Computed values

MoCoS2Se2 (space group Cm, No. 8), nanosheet, 1-layer slab by PBE → magnetization M 0.1 Bohr magnetons per atom
YBr (space group P-3m1), sheet, 1 layer by r2SCAN+SOC (remark: doubtful: it includes the strain energy of another functional's geometry) → formation energy from the elements -1.4 eV/atom